Simulation summary

crystal, symmetry, system, observed, functional, remark, result
NaAgClBr, R3m, "+1.5% biaxial strain in the (0001) plane, other dimensions held", -, PET-OMat-S (machine-learned potential), -, strain-induced change in total energy 2.070 meV/atom; mean biaxial stress (tension positive) 0.868 GPa
Hf3NbTi2N6, C2/m, -, -, DFT-PBEsol, -, calculated band gap 0.00 eV
BaYAgCuO5, P4mm, "+1% biaxial strain in the (001) plane, other dimensions held", -, DFT-PBE, -, average nearest-neighbor distance 2.174 Å; shortest Y–neighbor distance in the first coordination shell 2.436 Å; maximum first-shell bond length around yttrium 2.448 Å
ordered MoSe0.5S1.5, P3m1, -0.8% biaxial strain in the (0001) plane, -, rev-vdW-DF2, -, directional harmonic mean hole mass ⟨1/mh*⟩⁻¹ 0.907 m₀; strain-induced change in total energy 2.109 meV/atom; mean biaxial stress (tension positive) -2.124 GPa
Ta3SbO10, Pm, -, -, DFT-PBEsol, doubtful, conduction-band effective mass 1.25 m₀
GaAlN2, Pmn21, +1.2% uniaxial strain along [100], -, DFT-PBE, -, average volume per atom 11.3 A^3/atom
CdZnSSe, Pmm2, +1.5% biaxial strain in the (100) plane, -, DFT-PBEsol, -, lowest zone-center optical phonon frequency (negative if imaginary) 60.24 1/cm
WS2, P63/mmc, -1.5% biaxial strain in the (0001) plane, -, DFT (LDA), -, strain-induced change in total energy 8.138 meV/atom; mean biaxial stress (tension positive) -5.034 GPa
SnGeSi4N8, Pm, +0.8% biaxial strain in the (001) plane, -, GFN1-xTB (tight binding), -, average volume per atom 11.9 A^3/atom
WC-type niobium(III) nitride, -, -, -, DFT-PBEsol, -, DOS within ~0.2 eV of EF 0.117 states/eV per atom
Nb2WTiO8, Pm, +0.8% biaxial strain in the (001) plane, -, DFT-r2SCAN, -, DOS within ~0.4 eV of EF 0.469 states/eV per atom; mean biaxial stress (tension positive) 2.169 GPa
NbWS4, -, "two-dimensional structure, -2% uniaxial strain in its plane, at right angles to a shortest lattice vector", -, DFT-PBEsol, -, lattice parameter a 3.250 Å; lattice constant b 5.499 Å; average nearest-neighbor distance 2.405 Å; distance between the outermost atomic planes 3.150 Å; shortest Nb–neighbor distance in the first coordination shell 2.437 Å; maximum first-shell bond length around niobium 2.444 Å
ordered BaZr0.5Ti0.5O3, Fm-3m, -, -, DFT-PBEsol, -, E_form -3.30 eV per atom
trinickel nitride (Ni3N), P6322, -, -, DFT-PBE, -, average volume per atom 9.9 A^3/atom
ZnSnO2, P4/nmm, -, -, revPBE+D3, -, average volume per atom 14.7 A^3/atom
In4SbAs3, Pmm2, -, -, PET-MAD-S 1.6 (machine-learned potential), -, average volume per atom 29.9 A^3/atom
CuMn2BiTe4, Cm, -, -, DFT-PBE, -, average volume per atom 32.9 A^3/atom
RuNiSi4, R-3m, -, -, DFT-PBE, -, lattice parameter a 3.901 Å; cell length c 19.54 Å; D_calc 5.266 g cm⁻³; average nearest-neighbor distance 2.375 Å
15R-zinc monosulfide, -, +3.38% shear strain between [1-100] and [0001], unstrained ZnS (phase not stated): hole mass = 0.58 m_e, DFT-PBEsol, -, directional harmonic mean hole mass ⟨1/mh*⟩⁻¹ 0.419 m₀; strain-induced change in total energy 2.035 meV/atom; shear stress τ 0.999 GPa
CdNaO2, P4/mmm, -, -, DFT-PBEsol, -, lattice parameter a 3.286 Å; cell length c 4.485 Å; D_calc 5.738 g cm⁻³; average nearest-neighbor distance 2.243 Å
Sr2ZrVO6, P4/mmm, +1.5% biaxial strain in the (001) plane, -, DFT-HSE06, -, calculated band gap 0.00 eV
Hf3SnO8, Amm2, -, -, DFT (LDA), -, directional harmonic mean hole mass ⟨1/mh*⟩⁻¹ 1.415 m₀
Y2HfZrO7, Cm, on the lattice of Y2HfGeO7, -, DFT-PBEsol, -, conduction-band effective mass 0.50 m₀
As8Te9, R-3m, "-1.5% biaxial strain in the (0001) plane, other dimensions held", -, PBE+D4, -, DOS within ~0.4 eV of EF 0.199 states/eV per atom